DFT results

At the r2SCAN level, HgMg4O6Zn in C2/m, No. 12 (remark: doubtful: the cell and its end members may not have kept one structure) shows a mixing energy relative to Mg5HgO6 and Zn5HgO6 in the C2/m structure of -3.429 meV/atom.

At the sX-LDA level, HgMg2O6Zn3 in C2, No. 5 (remark: doubtful: it includes the strain energy of another functional's geometry) shows a mixing energy relative to Mg5HgO6 and Zn5HgO6 in the C2/m structure of -0.268 meV/atom.

At the r2SCAN level, MgZn4HgO6 in C2 (remark: doubtful: the cell and its end members may not have kept one structure) shows a mixing energy relative to Mg5HgO6 and Zn5HgO6 in the C2/m structure of -0.313 meV/atom.